formula  space group  case  theory  remark  defect formation energy [eV]
BaSrW₂O₈  No. 119  neutral O monovacancy (site 2 of 2), 36-atom cell, from the pure elements  PBEsol  -  5.2
MgFe₂  No. 227  neutral Mg monovacancy, 24-atom cell, Mg-rich  GAM  doubtful: it includes the strain energy of another functional's geometry  3.0